First-principles data

crystal, space group, system, method, remark, result
B4 MgO, -, "neutral vacant Mg site (Va_Mg), 36-site supercell", r2SCAN meta-GGA, -, mean outward relaxation of the nearest neighbours around the defect 0.212 Å; maximum change in position of a host atom 0.254 Å
Mo3ReTe8, Pmm2, "neutral Mo-on-Te antisite defect (Mo_Te) (site 4 of 4), 24-site supercell", r2SCAN+rVV10, -, mean outward relaxation of the nearest neighbours around the defect -0.159 Å; maximum change in position of a host atom 0.204 Å
Mo3NbS4Se4, Pm, "neutral vacant S site (Va_S) (site 1 of 4), 24-site supercell", r2SCAN+D3(BJ), -, mean outward relaxation of the nearest neighbours around the defect -0.093 Å; maximum change in position of a host atom 0.114 Å
MoS4Te4W3, Pm, "neutral vacant W site (Va_W) (next to 2 Mo, 1 S and 5 Te), 24-site supercell", r2SCAN+D3(BJ), -, mean outward relaxation of the nearest neighbours around the defect -0.010 Å; maximum change in position of a host atom 0.484 Å
wurtzite AlAs, -, "neutral vacant As site (Va_As), 36-site supercell", r2SCAN meta-GGA, -, mean outward relaxation of the nearest neighbours around the defect -0.217 Å; maximum change in position of a host atom 0.307 Å
ordered ZnSe0.5Te0.5, P3m1, "neutral vacant Zn site (Va_Zn) (next to 4 Se), 32-site supercell", DFT (PBE), -, mean outward relaxation of the nearest neighbours around the defect -0.049 Å; maximum change in position of a host atom 0.138 Å
Al2As2GaP, P3m1, "neutral vacant Ga site (Va_Ga), 24-site supercell", DFT (PBE), -, mean outward relaxation of the nearest neighbours around the defect -0.147 Å; maximum change in position of a host atom 0.171 Å
ordered HgTe0.5Se0.5, P-4m2, "neutral Hg-on-Se antisite defect (Hg_Se), 32-site supercell", DFT (PBE), -, mean outward relaxation of the nearest neighbours around the defect 0.314 Å; maximum change in position of a host atom 0.328 Å
ordered MoS1.5Te0.5, P3m1, "neutral vacant S site (Va_S) (site 2 of 3), 24-site supercell", rVV10, -, mean outward relaxation of the nearest neighbours around the defect -0.010 Å; maximum change in position of a host atom 0.084 Å
Hf4WC5, R-3m, "neutral Hf vacancy (site 2 of 2), 30-atom cell", DFT (PBEsol), -, mean outward relaxation of the nearest neighbours around the defect 0.101 Å; maximum change in position of a host atom 0.105 Å
rocksalt CTa, Fm-3m, "neutral vacant Ta site (Va_Ta), 32-site supercell", DFT (PBE), -, mean outward relaxation of the nearest neighbours around the defect 0.018 Å; maximum change in position of a host atom 0.067 Å
L10 FePd, -, "neutral vacant Fe site (Va_Fe), 32-atom supercell at +1.2% (001) epitaxial strain", DFT (PBE), -, mean outward relaxation of the nearest neighbours around the defect -0.007 Å; maximum change in position of a host atom 0.042 Å
Cd5MgS3Se3, P3m1, "neutral Se-on-Cd antisite defect (Se_Cd) (site 4 of 5), 36-site supercell", DFT (PBE), -, mean outward relaxation of the nearest neighbours around the defect 0.026 Å; maximum change in position of a host atom 0.226 Å
ordered Mg0.5Zn0.5O, R-3m, "neutral vacant Mg site (Va_Mg), 28-atom supercell under -1.5% (0001) biaxial strain ({111} of the parent cubic lattice)", DFT (PBEsol), -, mean outward relaxation of the nearest neighbours around the defect 0.169 Å; maximum change in position of a host atom 0.174 Å
HfN4Nb2Ta, Pmm2, "neutral vacant Hf site (Va_Hf), 32-site supercell", DFT-LDA, -, mean outward relaxation of the nearest neighbours around the defect 0.059 Å; maximum change in position of a host atom 0.080 Å
ordered CoGe0.5Si0.5, P2_1, "neutral vacant Ge site (Va_Ge) (next to 7 Co, 3 Ge and 3 Si), 32-site supercell", DFT (PBEsol), -, mean outward relaxation of the nearest neighbours around the defect -0.041 Å; maximum change in position of a host atom 0.167 Å
CGa4, R-3m, "neutral vacant C site (Va_C) (4-fold site), 30-site supercell", DFT (PBE), doubtful: a label or description may not fit the structure that was computed, mean outward relaxation of the nearest neighbours around the defect 1.141 Å
Cd3S4Se2Zn3, P3m1, "neutral vacant Se site (Va_Se) (next to 1 Cd and 3 Zn), 36-site supercell", DFT (PBEsol), -, mean outward relaxation of the nearest neighbours around the defect -0.138 Å; maximum change in position of a host atom 0.823 Å
tetragonal BaO4W, -, "neutral vacant Ba site (Va_Ba), 24-site supercell", DFT (PBE), -, mean outward relaxation of the nearest neighbours around the defect 0.216 Å; maximum change in position of a host atom 0.740 Å
AsBi2Ga3, Cm, "neutral vacant Ga site (Va_Ga) (next to 2 As and 2 Bi), 30-site supercell", DFT (PBEsol), -, mean outward relaxation of the nearest neighbours around the defect -0.312 Å; maximum change in position of a host atom 0.476 Å
WO3, Pm-3m, "neutral W vacancy, 32-atom cell", DFT (PBEsol), -, mean outward relaxation of the nearest neighbours around the defect 0.026 Å; maximum change in position of a host atom 0.026 Å
Cd3S5SeZn3, P3m1, "neutral vacant Zn site (Va_Zn) (site 1 of 3), 36-site supercell", DFT (PBEsol), -, mean outward relaxation of the nearest neighbours around the defect 0.030 Å; maximum change in position of a host atom 0.149 Å
BiNaO6Ti2, R3, "neutral vacant Bi site (Va_Bi), 40-site supercell", r2SCAN meta-GGA, -, mean outward relaxation of the nearest neighbours around the defect 0.096 Å; maximum change in position of a host atom 0.404 Å
O5PV, C2/m, "neutral vacant P site (Va_P), 28-site supercell", DFT (PBEsol), -, mean outward relaxation of the nearest neighbours around the defect -0.397 Å; maximum change in position of a host atom 1.827 Å
ordered Ga0.5In0.5N, P3m1, "neutral vacant In site (Va_In), 36-site supercell", r2SCAN meta-GGA, -, mean outward relaxation of the nearest neighbours around the defect 0.065 Å; maximum change in position of a host atom 0.197 Å
Al2LaO6Y, R32, "neutral vacant O site (Va_O) (6-fold site), 40-site supercell", DFT (PBE), -, mean outward relaxation of the nearest neighbours around the defect 0.001 Å; maximum change in position of a host atom 0.260 Å
Mo2SSeTe2, Cm, "neutral vacant Te site (Va_Te) (site 1 of 4), 24-site supercell", rVV10, -, mean outward relaxation of the nearest neighbours around the defect -0.084 Å; maximum change in position of a host atom 0.107 Å
InGa3P3As, P3m1, "neutral As vacancy, 32-atom cell", DFT (PBEsol), -, mean outward relaxation of the nearest neighbours around the defect -0.134 Å; maximum change in position of a host atom 0.223 Å
AgCl2Na, P2/m, "neutral vacant Cl site (Va_Cl) (site 3 of 4), 24-site supercell", DFT (PBE), -, mean outward relaxation of the nearest neighbours around the defect -0.416 Å; maximum change in position of a host atom 1.009 Å
2H-S2W, P6_3/mmc, "neutral vacant W site (Va_W), 24-site supercell", rev-vdW-DF2, -, mean outward relaxation of the nearest neighbours around the defect 0.007 Å; maximum change in position of a host atom 0.081 Å
CGeSi2, P3m1, "neutral Ge-on-C antisite defect (Ge_C) (site 2 of 2), 32-site supercell", DFT (PBEsol), -, mean outward relaxation of the nearest neighbours around the defect 0.290 Å; maximum change in position of a host atom 0.523 Å
CNNbTi, P-6m2, "neutral vacant Nb site (Va_Nb) (next to 5 C), 36-site supercell", r2SCAN meta-GGA, -, mean outward relaxation of the nearest neighbours around the defect 0.039 Å; maximum change in position of a host atom 0.078 Å